Relaxed structures from a DFT study of S on O's site near the interface of amorphous HfO2 on monolayer MoS2

They can include metastable forms and reference structures, such as a clean host or a free molecule. Learned potentials proposed many of the starting structures, and made any amorphous part.

A periodic cell (H8Hf46Mo16O95S33, charge +6), relaxed in HSE06+D3(BJ):
198
Lattice="12.6898 0 0 0 10.9897 0 0 0 19.6023" pbc="T T T"
S 7.705 1.211 1.543
S 6.123 3.956 1.528
S 4.52 6.716 1.521
S 7.725 6.717 1.517
S 10.909 6.718 1.547
S 1.408 1.19 1.635
S 4.525 1.211 1.565
S 10.865 1.21 1.631
S 2.945 3.951 1.575
S 9.33 3.962 1.565
S 12.511 3.994 1.635
S 1.369 6.725 1.563
S 2.955 9.482 1.566
S 6.119 9.467 1.559
S 9.306 9.474 1.568
S 12.491 9.476 1.555
Mo 6.136 5.803 3.045
Mo 2.973 0.29 3.143
Mo 6.123 0.311 3.091
Mo 9.267 0.304 3.114
Mo 12.477 0.291 3.126
Mo 1.388 3.044 3.146
Mo 4.548 3.049 3.091
Mo 7.716 3.051 3.066
Mo 10.899 3.069 3.126
Mo 2.963 5.798 3.086
Mo 9.299 5.81 3.072
Mo 12.488 5.823 3.119
Mo 1.382 8.549 3.098
Mo 4.538 8.54 3.079
Mo 7.709 8.533 3.071
Mo 10.901 8.548 3.081
S 7.685 1.241 4.631
S 6.144 3.984 4.595
S 9.283 3.989 4.619
S 1.398 6.724 4.641
S 4.568 6.706 4.595
S 7.705 6.711 4.599
S 10.869 6.725 4.621
S 9.288 9.431 4.605
S 12.485 9.443 4.628
S 6.127 9.451 4.619
S 1.361 1.192 4.663
S 4.562 1.23 4.651
S 10.856 1.224 4.654
S 2.995 3.984 4.65
S 12.487 3.997 4.661
S 2.972 9.431 4.651
H 8.998 10.211 6.697
H 11.454 7.574 6.8
H 9.049 3.408 6.94
O 2.463 2.006 7.131
O 12.249 7.661 7.339
O 11.911 10.77 7.346
O 12.063 2.643 7.354
H 6.351 5.425 7.393
O 9.132 10.882 7.375
Hf 10.706 1.289 7.522
O 3.624 6.775 7.453
O 1.631 4.831 7.557
O 6.778 6.28 7.563
O 9.031 2.942 7.792
O 5.402 4.011 7.792
O 4.309 9.85 7.8
O 1.926 9.838 7.995
Hf 3.647 4.914 8.102
Hf 1.095 2.912 8.203
O 11.178 5.116 8.152
Hf 3.088 0.553 8.277
O 5.167 1.168 8.253
Hf 0.201 5.981 8.428
O 7.575 9.118 8.436
Hf 0 9.409 8.435
Hf 6.571 2.659 8.625
Hf 3.294 8.262 8.629
Hf 5.975 10.304 8.747
Hf 7.214 7.223 9.149
O 1.349 7.599 9.094
O 7.463 0.794 9.34
O 1.125 1.234 9.299
Hf 9.724 4.584 9.336
O 9.129 6.54 9.273
O 3.058 3.335 9.404
O 10.715 8.977 9.427
Hf 9.097 10.182 9.411
O 10.356 0.87 9.465
O 5.283 8.068 9.523
O 7.733 4.158 9.652
O 0.718 4.274 9.972
O 3.516 5.816 9.963
O 3.168 0.17 10.317
O 12.183 6.587 10.306
O 0.529 9.754 10.441
O 5.959 2.65 10.541
O 10.943 3.285 10.551
O 5.784 10.436 10.707
Hf 10.187 7.472 10.819
O 3.114 8.379 10.85
O 6.594 6.273 10.907
O 8.452 8.637 10.869
Hf 1.233 0.59 11.146
Hf 2.694 4.19 11.117
Hf 0.914 7.913 11.148
O 10.245 5.465 11.247
Hf 4.682 6.935 11.268
O 8.795 0.012 11.366
Hf 6.853 1.039 11.396
Hf 10.21 1.625 11.369
Hf 6.908 4.288 11.496
Hf 12.127 4.779 11.483
O 8.345 2.553 11.8
Hf 4.043 10.172 11.818
O 4.791 4.684 11.874
O 1.394 5.749 11.902
O 1.771 2.444 12.041
O 12.018 0.78 12.05
O 11.644 8.205 12.073
O 5.238 8.607 12.573
O 4.811 0.837 12.709
O 2.232 10.594 12.727
Hf 8.248 9.448 12.795
O 8.334 4.822 13.007
O 9.199 7.494 13.033
O 1.557 8.129 13.062
O 3.749 6.647 13.185
O 7.137 0.096 13.279
O 6.376 3.084 13.297
O 12.337 3.669 13.312
O 10.044 1.689 13.461
O 2.798 4.238 13.47
O 9.99 9.896 13.557
O 12.265 6.259 13.769
Hf 11.415 0.276 13.943
Hf 4.747 4.61 13.928
O 6.132 6.113 13.908
Hf 1.8 6.27 13.874
Hf 1.364 2.87 14.011
Hf 8.517 3.017 13.979
Hf 11.01 7.935 13.96
Hf 5.806 1.343 14.335
Hf 8.109 6.28 14.401
Hf 5.037 7.793 14.421
Hf 1.63 9.612 14.419
O 12.3 9.464 14.474
O 0.831 0.867 14.648
O 7.175 8.359 14.578
O 3.709 9.45 15.01
Hf 11.658 4.716 15.059
O 10.152 6.13 15.15
O 4.685 2.965 15.151
O 1.129 4.785 15.196
O 7.629 1.732 15.331
O 10.071 3.433 15.345
O 7.59 4.436 15.411
O 4.014 6.057 15.518
O 1.466 7.66 15.472
O 9.887 8.445 15.818
O 11.047 0.504 15.966
O 2.241 2.634 16.003
O 5.35 0.586 16.167
O 12.442 2.928 16.224
O 8.224 10.324 16.382
O 7.985 6.636 16.549
O 5.374 8.122 16.526
O 1.46 10.044 16.564
Hf 1.149 1.081 16.725
Hf 7.364 8.569 16.654
O 11.961 5.572 16.947
Hf 4.115 9.971 16.944
Hf 10.492 2.253 16.967
Hf 4.196 2.502 17.01
Hf 1.286 4.373 17.147
Hf 10.308 6.837 17.119
Hf 10.195 10.011 17.09
Hf 7.468 1.144 17.224
Hf 7.497 4.545 17.328
Hf 1.091 8.106 17.308
Hf 3.913 6.387 17.434
O 3.128 0.765 17.499
O 8.613 2.891 17.547
O 6.109 2.807 17.637
O 3.377 4.304 17.582
O 11.738 8.401 17.585
O 1.834 6.24 17.77
O 3.153 8.369 17.82
O 9.44 0.682 17.972
O 6.133 10.119 18.033
O 12.332 0.939 18.231
O 9.268 5.378 18.242
O 5.772 5.639 18.165
O 9.029 8.45 18.185
O 1.086 2.766 18.509
O 11.342 3.072 18.678
H 9.713 4.824 18.898
H 5.627 5.239 19.039
H 6.129 9.89 18.981
H 8.942 8.524 19.149
S 12.479 2.192 19.176

A periodic cell (H8Hf46Mo16O95S33, charge +4), relaxed in HSE06+D3(BJ):
198
Lattice="12.6898 0 0 0 10.9897 0 0 0 19.6023" pbc="T T T"
S 4.726 1.222 1.624
S 7.885 1.22 1.559
S 11.095 1.231 1.595
S 0.039 3.997 1.646
S 3.161 3.961 1.636
S 6.312 3.97 1.591
S 9.52 3.967 1.566
S 1.591 6.718 1.607
S 4.719 6.734 1.635
S 7.899 6.724 1.571
S 11.112 6.708 1.558
S 0.02 9.467 1.566
S 3.177 9.478 1.625
S 6.306 9.464 1.624
S 9.504 9.47 1.568
S 1.628 1.193 1.657
Mo 6.326 0.314 3.138
Mo 9.484 0.314 3.093
Mo 12.678 0.294 3.125
Mo 7.92 3.058 3.093
Mo 11.102 3.072 3.119
Mo 0 5.819 3.141
Mo 6.335 5.805 3.129
Mo 9.5 5.809 3.087
Mo 1.585 8.549 3.135
Mo 7.916 8.543 3.112
Mo 11.107 8.547 3.082
Mo 3.174 0.293 3.192
Mo 1.588 3.044 3.179
Mo 4.751 3.054 3.16
Mo 3.159 5.799 3.163
Mo 4.742 8.548 3.17
S 7.919 1.243 4.641
S 11.055 1.23 4.634
S 9.5 3.986 4.633
S 7.933 6.719 4.647
S 11.064 6.726 4.623
S 9.516 9.453 4.604
S 12.674 9.45 4.64
S 1.542 1.189 4.688
S 4.766 1.228 4.707
S 3.175 3.973 4.713
S 6.365 3.972 4.66
S 12.672 3.989 4.678
S 1.573 6.729 4.691
S 4.763 6.706 4.69
S 3.152 9.44 4.711
S 6.351 9.466 4.682
H 8.993 10.13 6.666
H 11.291 7.539 6.872
H 8.951 3.417 7.07
O 2.387 2.081 7.215
O 11.963 2.632 7.34
O 11.827 10.721 7.276
O 9.073 10.817 7.333
H 6.203 5.472 7.363
O 12.116 7.612 7.361
Hf 10.641 1.241 7.501
O 6.603 6.345 7.499
O 1.506 4.825 7.577
O 3.524 6.72 7.568
O 5.239 3.961 7.748
O 4.199 9.865 7.824
O 8.888 2.871 7.868
O 1.816 9.845 7.99
O 5.069 1.149 8.239
Hf 3.509 4.835 8.192
Hf 2.995 0.58 8.315
Hf 0.953 2.921 8.289
O 10.987 5.065 8.312
Hf 12.579 9.378 8.426
Hf 0.047 5.921 8.504
O 7.461 9.05 8.454
Hf 6.473 2.651 8.581
Hf 3.159 8.286 8.625
Hf 5.875 10.281 8.809
O 1.216 7.583 9.098
O 7.401 0.728 9.245
Hf 7.101 7.128 9.167
O 0.952 1.206 9.301
O 9.003 6.477 9.339
O 10.342 0.788 9.42
O 10.608 8.907 9.396
Hf 9.003 10.125 9.373
O 2.92 3.303 9.528
O 7.427 4.379 9.511
Hf 9.539 4.466 9.501
O 5.193 8.142 9.548
O 0.585 4.34 9.922
O 3.536 5.701 10.09
O 3.039 0.252 10.341
O 12.082 6.598 10.39
O 0.383 9.766 10.409
O 5.872 2.594 10.47
O 11.03 3.247 10.537
O 5.645 10.624 10.749
Hf 10.089 7.409 10.841
O 2.97 8.395 10.801
O 8.341 8.592 10.834
O 6.414 6.254 10.981
O 8.455 2.689 11.122
Hf 1.092 0.618 11.177
Hf 0.783 7.964 11.167
Hf 10.187 1.628 11.276
Hf 2.752 4.147 11.312
O 10.148 5.395 11.31
Hf 4.561 7.029 11.251
O 8.774 10.971 11.318
Hf 6.985 1.096 11.361
Hf 6.748 4.216 11.459
Hf 12.084 4.76 11.522
Hf 3.916 10.216 11.828
O 1.344 5.633 11.965
O 11.92 0.78 12.149
O 1.642 2.453 12.098
O 11.499 8.288 12.072
O 4.753 4.361 12.163
O 5.135 8.639 12.518
O 1.99 10.462 12.619
Hf 8.118 9.348 12.737
O 6.696 2.467 13.014
O 8.086 4.716 12.998
O 9.112 7.439 12.993
O 4.354 0.634 13.09
O 3.641 6.62 13.065
O 1.411 8.07 13.074
O 6.965 10.909 13.122
O 9.767 1.686 13.344
O 12.183 3.624 13.338
O 2.654 4.216 13.625
O 9.799 9.896 13.584
O 12.076 6.225 13.657
Hf 11.157 0.292 13.978
Hf 1.705 6.272 13.953
Hf 10.905 7.952 13.962
Hf 1.207 2.873 14.099
Hf 8.387 2.998 14.122
O 5.94 6.073 14.064
Hf 4.534 4.625 14.264
Hf 4.841 7.799 14.343
Hf 5.758 0.984 14.368
Hf 7.941 6.283 14.376
Hf 1.463 9.611 14.395
O 12.135 9.551 14.439
O 7.082 8.363 14.471
O 0.913 0.831 14.675
O 3.432 9.229 14.922
O 4.705 2.669 15.026
Hf 11.493 4.761 15
O 9.97 6.146 15.106
O 0.891 4.833 15.266
O 10.064 3.328 15.382
O 7.643 4.447 15.43
O 3.416 6.181 15.369
O 7.527 1.691 15.459
O 1.039 7.686 15.462
O 9.898 8.507 15.826
O 5.603 10.54 15.775
O 10.915 0.532 16.004
O 2.211 2.808 16.059
O 12.468 2.79 16.105
O 5.13 4.705 16.399
O 5.191 7.904 16.401
O 7.805 6.759 16.461
Hf 7.09 8.707 16.555
O 1.541 10.019 16.608
Hf 1.307 1.063 16.666
O 8.206 10.381 16.657
O 11.648 5.498 16.938
Hf 3.983 9.808 16.853
Hf 4.183 2.842 16.981
Hf 10.59 2.322 17.06
Hf 10.055 6.841 17.086
O 3.357 0.831 17.218
Hf 0.978 4.323 17.226
Hf 10.154 10.001 17.214
Hf 7.144 4.592 17.305
Hf 0.966 8.072 17.331
Hf 7.628 1.269 17.386
Hf 3.822 6.217 17.36
O 8.618 3.017 17.585
O 1.569 6.197 17.719
O 11.621 8.416 17.692
O 6.067 2.591 17.755
O 3.065 8.201 17.792
O 3.059 4.291 17.872
O 9.6 0.804 18.121
O 5.826 9.787 18.094
O 12.585 0.947 18.203
O 8.891 8.426 18.172
O 8.907 5.503 18.27
O 5.702 5.855 18.421
O 11.9 3.341 18.479
H 9.348 4.902 18.884
S 0.299 2.282 19.001
H 5.823 9.528 19.026
H 8.766 8.349 19.125
H 5.87 6.204 19.302

A periodic cell (H8Hf46Mo16O95S33, charge +3, net moment 1 μB), relaxed in HSE06+D3(BJ):
198
Lattice="12.6898 0 0 0 10.9897 0 0 0 19.6023" pbc="T T T"
S 1.156 1.343 1.608
S 4.324 1.34 1.582
S 7.52 1.346 1.581
S 10.695 1.358 1.642
S 2.739 4.076 1.594
S 5.926 4.085 1.564
S 9.127 4.088 1.605
S 12.28 4.095 1.615
S 1.166 6.834 1.588
S 10.707 6.827 1.609
S 4.324 6.85 1.574
S 7.527 6.854 1.568
S 2.752 9.595 1.582
S 5.923 9.603 1.593
S 9.102 9.631 1.632
S 12.265 9.567 1.661
Mo 2.75 0.428 3.134
Mo 5.92 0.438 3.119
Mo 4.343 3.174 3.112
Mo 7.511 3.183 3.109
Mo 2.761 5.918 3.113
Mo 5.928 5.928 3.088
Mo 9.098 5.928 3.122
Mo 12.287 5.925 3.146
Mo 1.191 8.656 3.132
Mo 4.34 8.677 3.115
Mo 7.5 8.677 3.117
Mo 10.678 8.656 3.145
Mo 9.088 0.448 3.157
Mo 12.277 0.424 3.163
Mo 1.17 3.173 3.153
Mo 10.699 3.196 3.164
S 5.927 4.108 4.632
S 4.356 6.836 4.634
S 7.498 6.844 4.638
S 9.077 9.567 4.649
S 1.17 1.332 4.679
S 4.342 1.349 4.659
S 7.483 1.368 4.668
S 10.676 1.355 4.692
S 2.784 4.096 4.662
S 9.08 4.108 4.668
S 12.29 4.114 4.689
S 1.204 6.829 4.67
S 10.67 6.825 4.669
S 2.768 9.58 4.666
S 5.92 9.591 4.66
S 12.291 9.555 4.659
H 9.013 10.217 6.677
H 11.327 7.489 6.862
H 9.002 3.406 7.053
O 2.521 2.092 7.174
O 11.91 10.774 7.249
O 12.055 2.657 7.32
O 12.181 7.594 7.295
H 6.306 5.433 7.434
O 9.166 10.871 7.367
Hf 10.723 1.284 7.547
O 1.635 4.82 7.559
O 6.73 6.297 7.56
O 3.673 6.666 7.627
O 5.372 3.934 7.811
O 4.333 9.879 7.787
O 8.98 2.876 7.866
O 1.926 9.857 7.91
Hf 3.625 4.775 8.237
O 11.053 5.119 8.23
Hf 3.116 0.591 8.277
O 5.202 1.155 8.259
Hf 1.059 2.914 8.255
Hf 12.672 9.371 8.308
O 7.583 9.068 8.43
Hf 0.152 5.904 8.469
Hf 3.274 8.302 8.549
Hf 6.616 2.634 8.655
Hf 6.001 10.29 8.807
O 1.325 7.591 8.997
O 1.077 1.186 9.25
Hf 7.225 7.157 9.185
O 7.531 0.73 9.293
O 9.111 6.48 9.325
O 10.72 8.896 9.333
Hf 9.13 10.135 9.382
O 10.464 0.792 9.469
O 2.986 3.243 9.543
Hf 9.679 4.473 9.461
O 5.324 8.145 9.517
O 7.583 4.327 9.585
O 0.553 4.308 9.787
O 3.726 5.558 10.148
O 3.181 0.245 10.301
O 0.447 9.783 10.275
O 12.265 6.606 10.391
O 11.089 3.219 10.521
O 6.005 2.571 10.553
O 3.089 8.341 10.678
Hf 10.23 7.393 10.789
O 8.467 8.587 10.791
O 5.81 10.595 10.755
O 6.527 6.227 11.002
Hf 1.188 0.569 11.116
Hf 0.94 8.037 11.061
O 8.553 2.623 11.21
O 10.293 5.396 11.247
Hf 4.665 7.018 11.185
Hf 7.125 1.077 11.44
Hf 10.321 1.616 11.357
Hf 3.023 3.995 11.397
O 8.927 10.947 11.356
Hf 6.933 4.186 11.54
Hf 12.226 4.715 11.494
Hf 4.073 10.221 11.8
O 1.54 5.355 11.945
O 1.774 2.357 12.034
O 11.662 8.361 11.986
O 12.077 0.791 12.229
O 4.944 4.204 12.276
O 5.234 8.601 12.437
O 2.079 10.225 12.391
Hf 8.295 9.315 12.718
O 9.32 7.427 12.888
O 3.812 6.499 13.038
O 1.565 7.873 12.955
O 4.572 0.609 13.063
O 8.308 4.679 13.065
O 6.877 2.447 13.167
O 7.155 10.881 13.188
O 12.258 3.608 13.276
O 9.878 1.701 13.44
O 12.2 6.205 13.507
O 9.952 9.827 13.643
O 2.804 4.025 13.679
Hf 11.14 8.035 13.823
Hf 1.861 6.09 13.886
Hf 1.268 2.689 14.012
Hf 11.256 0.344 14.139
O 6.108 5.921 14.131
Hf 5.055 7.692 14.245
Hf 8.538 3.001 14.315
O 7.213 8.273 14.316
Hf 1.686 9.461 14.255
Hf 5.926 0.942 14.436
Hf 4.68 4.477 14.357
Hf 8.118 6.296 14.364
O 12.349 9.603 14.403
O 1.787 0.637 14.487
O 3.627 9.095 14.768
Hf 11.558 4.904 14.95
O 4.796 2.55 15.124
O 10.142 6.451 15.068
O 0.883 4.605 15.213
O 1.211 7.514 15.321
O 12.498 1.759 15.352
O 3.49 5.916 15.391
O 7.955 4.556 15.531
O 10.304 3.369 15.575
O 7.625 1.729 15.657
O 5.85 10.34 15.685
O 10.624 0.256 16.04
O 2.196 2.731 16.218
O 9.336 8.817 16.18
O 5.322 7.78 16.256
Hf 1.559 0.821 16.449
O 1.747 9.791 16.443
O 7.89 6.872 16.525
Hf 7.181 8.874 16.467
O 5.332 4.546 16.56
O 11.833 5.676 16.805
Hf 4.093 9.605 16.752
Hf 11.113 2.104 16.956
O 3.489 0.619 17.087
Hf 4.257 2.676 17.083
Hf 10.184 7.006 17.108
Hf 1.193 4.353 17.221
Hf 1.035 7.961 17.18
O 11.725 8.371 17.235
Hf 7.247 5.045 17.355
Hf 3.917 6.151 17.376
Hf 9.96 10.119 17.587
O 7.966 10.421 17.641
Hf 7.637 1.54 17.658
O 3.164 8.087 17.695
O 12.675 0.626 17.819
O 1.726 6.183 17.809
O 12.478 3.198 17.88
O 5.714 1.763 17.996
O 3.204 4.226 17.959
O 9.728 1.233 18.136
O 5.724 9.245 18.089
O 7.896 3.404 18.156
O 9.168 5.629 18.268
O 5.724 6.101 18.491
O 9.659 8.31 18.71
H 5.995 9.903 18.734
H 9.514 4.94 18.842
S 12.42 10.384 18.823
H 5.911 6.828 19.092
H 8.967 8.077 19.33

A periodic cell (H8Hf46Mo16O95S33, charge +2), relaxed in HSE06+D3(BJ):
198
Lattice="12.6898 0 0 0 10.9897 0 0 0 19.6023" pbc="T T T"
S 10.952 6.85 1.53
S 12.558 9.615 1.525
S 1.451 1.371 1.576
S 4.611 1.376 1.616
S 7.744 1.37 1.561
S 10.951 1.377 1.563
S 3.028 4.112 1.601
S 6.169 4.117 1.58
S 9.366 4.108 1.558
S 12.557 4.111 1.554
S 1.451 6.859 1.558
S 4.586 6.886 1.61
S 7.752 6.872 1.556
S 3.04 9.618 1.586
S 6.172 9.632 1.605
S 9.351 9.634 1.565
Mo 12.536 0.441 3.085
Mo 3.019 0.452 3.131
Mo 6.186 0.462 3.142
Mo 9.349 0.467 3.087
Mo 1.434 3.201 3.12
Mo 4.606 3.203 3.143
Mo 7.772 3.206 3.091
Mo 10.959 3.212 3.094
Mo 3.016 5.948 3.126
Mo 12.542 5.948 3.079
Mo 6.188 5.953 3.114
Mo 9.354 5.954 3.072
Mo 1.438 8.693 3.087
Mo 4.601 8.704 3.142
Mo 7.768 8.694 3.098
Mo 10.965 8.692 3.052
S 1.401 1.352 4.634
S 7.782 1.39 4.645
S 10.931 1.37 4.618
S 9.364 4.132 4.621
S 12.532 4.137 4.632
S 1.421 6.869 4.638
S 7.788 6.868 4.631
S 10.938 6.867 4.587
S 9.381 9.593 4.583
S 12.54 9.593 4.597
S 4.597 1.37 4.684
S 3.016 4.121 4.673
S 6.209 4.125 4.651
S 4.608 6.86 4.664
S 2.998 9.603 4.662
S 6.203 9.609 4.673
H 9.014 10.15 6.673
H 11.309 7.498 6.863
H 8.944 3.429 7.085
O 2.447 2.102 7.211
O 11.838 10.726 7.244
O 11.992 2.633 7.329
O 12.145 7.593 7.329
H 6.252 5.472 7.409
O 9.092 10.828 7.35
Hf 10.663 1.248 7.515
O 6.681 6.333 7.53
O 1.55 4.82 7.587
O 3.581 6.672 7.638
O 5.289 3.938 7.795
O 4.259 9.866 7.816
O 8.897 2.878 7.88
O 1.858 9.85 7.939
Hf 3.049 0.587 8.298
O 5.13 1.148 8.255
Hf 0.981 2.916 8.294
Hf 3.546 4.775 8.252
O 10.993 5.104 8.284
Hf 12.612 9.363 8.37
Hf 0.082 5.906 8.527
O 7.518 9.031 8.487
Hf 6.542 2.645 8.643
Hf 3.196 8.293 8.597
Hf 5.935 10.275 8.822
O 1.249 7.594 9.064
Hf 7.163 7.099 9.219
O 7.452 0.718 9.266
O 0.993 1.183 9.275
O 10.395 0.777 9.424
O 9.069 6.503 9.387
O 10.667 8.896 9.392
Hf 9.063 10.108 9.397
Hf 9.589 4.489 9.513
O 5.249 8.125 9.542
O 2.92 3.252 9.569
O 7.464 4.423 9.553
O 0.524 4.317 9.851
O 3.653 5.577 10.157
O 3.098 0.234 10.31
O 0.396 9.775 10.332
O 12.18 6.606 10.438
O 5.921 2.586 10.523
O 11.04 3.251 10.511
O 3.017 8.357 10.739
O 5.724 10.607 10.763
Hf 10.189 7.405 10.903
O 8.421 8.579 10.857
O 8.473 2.675 11.068
O 6.453 6.246 11.053
Hf 1.109 0.579 11.151
Hf 4.586 7.018 11.222
Hf 0.838 8.027 11.16
Hf 10.236 1.644 11.283
O 10.216 5.393 11.314
O 8.837 10.969 11.332
Hf 7.049 1.089 11.416
Hf 2.923 4.019 11.425
Hf 6.841 4.196 11.532
Hf 12.158 4.722 11.553
Hf 3.974 10.213 11.81
O 1.469 5.421 11.978
O 1.756 2.333 12.09
O 11.611 8.348 12.09
O 11.967 0.819 12.16
O 4.862 4.23 12.277
O 5.16 8.615 12.481
O 2.004 10.285 12.473
Hf 8.215 9.33 12.753
O 9.271 7.431 13.004
O 1.495 7.92 13.047
O 4.454 0.611 13.066
O 6.797 2.452 13.089
O 8.198 4.689 13.059
O 3.733 6.511 13.064
O 7.065 10.9 13.175
O 9.765 1.786 13.305
O 12.25 3.57 13.288
O 12.133 6.164 13.541
O 9.879 9.842 13.601
O 2.737 4.054 13.689
Hf 1.744 6.12 13.94
Hf 11.066 8.042 14.019
Hf 11.124 0.416 14.065
Hf 1.286 2.625 14.106
O 6.041 5.959 14.165
Hf 8.444 3.015 14.286
Hf 4.958 7.696 14.267
Hf 5.813 0.929 14.427
Hf 4.605 4.495 14.364
Hf 8.076 6.316 14.402
O 7.164 8.322 14.384
Hf 1.564 9.546 14.354
O 12.256 9.73 14.419
O 1.692 0.623 14.676
O 3.466 8.983 14.848
Hf 11.515 4.775 14.936
O 4.699 2.559 15.109
O 0.851 4.565 15.24
O 10.131 6.29 15.157
O 12.34 1.753 15.302
O 3.416 5.948 15.405
O 0.913 7.528 15.395
O 10.171 3.33 15.526
O 7.863 4.577 15.522
O 7.45 1.786 15.582
O 5.651 10.301 15.644
O 10.092 0.517 15.772
O 10.306 8.639 15.993
O 2.115 2.66 16.196
O 5.211 7.77 16.314
O 7.878 6.961 16.479
Hf 7.004 8.847 16.508
O 5.264 4.545 16.574
O 1.686 9.798 16.588
Hf 1.097 0.834 16.689
Hf 3.951 9.522 16.779
Hf 10.947 2.043 16.95
O 11.781 5.274 16.922
O 3.472 0.58 17.051
Hf 4.183 2.667 17.103
Hf 1.123 4.216 17.234
Hf 10.382 6.901 17.203
O 8.047 10.415 17.164
Hf 7.232 5.076 17.34
Hf 1.065 7.914 17.3
Hf 10.147 10.175 17.327
O 11.979 0.137 17.425
Hf 3.856 6.076 17.394
Hf 7.592 1.503 17.548
O 1.706 6.08 17.741
O 12.673 2.674 17.792
O 3.143 8.019 17.836
O 5.685 1.72 17.959
O 7.871 3.387 18.039
O 3.143 4.191 17.97
O 11.935 7.899 17.988
O 5.658 9.335 18.11
O 9.611 1.2 18.176
O 9.107 5.665 18.307
O 9.341 8.44 18.322
O 5.697 6.071 18.497
S 2.756 0.888 18.622
H 5.871 10.007 18.761
H 9.414 4.938 18.859
H 5.85 6.734 19.175
H 9.145 8.336 19.254
